First-principles data

Task: estimate the LAK on r²SCAN geometries result for a Zn atom (bonded to 4 O; 3.92 Å from the defect) at interstitial H (charge +1; as a hydroxyl; nearest metals Ga at 2.4 Å, In at 2.7 Å, Zn at 2.9 Å, In at 2.9 Å and Zn at 3.2 Å) in a-InGaZnO4 at a low density of 4.75 g/cm³ (remark: such values missed their lab check; a learned potential made the glass).
Answer: quadrupole coupling C_Q of ⁶⁷Zn 43.7 MHz

Q: What does rev-vdW-DF2//r²SCAN+rVV10 give for the reaction Hf* + 4 CH3SH(g) → Hf vacancy holding 4 H + Hf(SCH3)4(g) at a top Hf atom (originally bonded to 6 O) on bare monoclinic HfO2(-111) (1.31 nm² cell) (remark: r2SCAN+rVV10 missed its lab check on which materials etch; the last uptake includes an O atom's return to its site)?
A: The overall reaction energy per atom removed is 1.14 eV.

Task: estimate the PBEsol ΔSCF on r²SCAN+rVV10 geometries result for an F atom (bonded to Si of the surface; one of 2 alike) of reacted F2 (split into 2 × F (on Si)) on dimerized Si(100) (2×1) with a monolayer of H, one on each dimer atom (coverage 0.85 per nm²) (remark: not checked against measurements; other products may be lower).
Answer: core-level F 1s binding-energy shift (relative to F bonded to F in gaseous F2) -6.22 eV

Task: estimate the PBEsol ΔSCF on r²SCAN+rVV10 geometries result for a C atom (bonded to 3 H and C; C-C 1.47 Å) of intact adsorbed acetone on SiO2 (amorphous, dried, strained and exposed Si, free OH: 1.4/nm²) (coverage 0.69 per nm²) (remark: not checked against measurements; one small patch, and a learned potential made the glass; the surface is metastable, as it has a lower form; at best metastable, as a reacted form is lower).
Answer: core-level C 1s binding-energy shift (relative to C bonded to 3 H and C in gaseous acetone) 0.60 eV

Task: estimate the HSE06 result for PtMo [Pmma, #51] (r2SCAN structure, axes b < a < c).
Answer: product ρλ of resistivity and mean free path (constant mean free path, along a) 9.55 ×10⁻¹⁶ Ω m², product ρλ of resistivity and mean free path (constant mean free path, along b) 7.92 ×10⁻¹⁶ Ω m², product ρλ of resistivity and mean free path (constant mean free path, along c) 25.2 ×10⁻¹⁶ Ω m² and product ρλ of resistivity and mean free path (constant mean free path, from the conductivity's mean over directions) 11.1 ×10⁻¹⁶ Ω m²

Task: estimate the r²SCAN result for an O atom (bonded to 1 In and 2 Ga; 3.60 Å from the defect) at interstitial H (charge +1; as a hydroxyl; nearest metals Ga at 2.4 Å, Zn at 2.7 Å, Zn at 2.8 Å, Zn at 2.9 Å and Ga at 3.0 Å) in amorphous phase of In-Ga-Zn-O with 3:1:1 cation stoichiometry (remark: not checked against measurements; a learned potential made the glass; without the cell's charged background, about 0.2 eV higher per unit of positive charge; with the core hole its sign may differ).
Answer: initial-state O 1s binding-energy shift (relative to its element's mean in the defect-free film) -0.25 eV and initial-state O 1s binding-energy shift (relative to the same atom without the defect) 0.20 eV

Q: What does ωB97M-V/SMD//B3LYP-D4 give for the solution-phase reaction H2O2 + SiH2(OH)(GeH3) → H2O + SiH2(OH)(OGeH3) (solvent: water) (undissociated molecules at 1 mol/L in pure water, no explicit solvent) (remark: checked against only a few measurements)?
A: The Gibbs energy of reaction at 25 °C is -461.5 kJ/mol and the electronic energy of reaction is -477.4 kJ/mol.

Q: What does r²SCAN give for an In atom (neighbours O at 2.08, 2.09, 2.13, 2.15 and 2.15 Å; nearest metal Zn at 2.88 Å; 4.83 Å from the defect) at an O vacancy (charge +1; the missing O was bonded to 1 In and 2 Zn; nearest metals Zn at 1.6 Å, Zn at 1.7 Å, Zn at 2.7 Å, In at 3.0 Å and In at 3.1 Å) in amorphous phase of In-Ga-Zn-O with 1:1:4 cation stoichiometry (remark: not checked against measurements; a learned potential made the glass; it may ionize in a larger cell; this method's Ga and In couplings were 30 to 70% too small in two measured radicals; the isotropic part lacks core polarization; this form is never the stable one in HSE06)?
A: The isotropic ¹¹⁵In hyperfine coupling is 60.5 MHz, the principal ¹¹⁵In hyperfine value (smallest in size) is 59.6 MHz, the principal ¹¹⁵In hyperfine value (middle in size) is 59.9 MHz and the principal ¹¹⁵In hyperfine value (largest in size) is 62.1 MHz.